At the RPA@r2SCAN level, TiTa2Mo (P4/mmm) (remark: doubtful: it includes the strain energy of another functional's geometry) shows a formation energy from the elements of -0.03 eV atom⁻¹.
At the BEEF-vdW level, In2 Rh1 (Fm3̄m) shows a formation energy from the elements of -0.26 eV atom⁻¹.
At the PET-MAD-S 1.6 (machine-learned potential) level, RbZn4P2Bi (R-3m) shows a formation energy from the elements of -0.28 eV atom⁻¹.
At the r2SCAN+rVV10 level, Au1 Cu1 Mg2 (P4/mmm) shows a formation energy from the elements of -0.34 eV atom⁻¹.
At the r2SCAN+D3(BJ) level, ordered CdCl₁.₅Br₀.₅ (Pmm2) shows a formation energy from the elements of -1.32 eV atom⁻¹.
According to rVV10, ordered Ca₀.₅Sr₀.₅S₀.₅Te₀.₅ (R3m) has a formation energy from the elements of -1.98 eV atom⁻¹.
At the r2SCAN+SOC level, Ir1 P1 Sb1 (P2₁/c) shows a formation energy from the elements of -0.63 eV atom⁻¹.
At the r2SCAN+D3(BJ) level, Hg1 S4 Sb2 (C2/m) shows a formation energy from the elements of -0.36 eV atom⁻¹.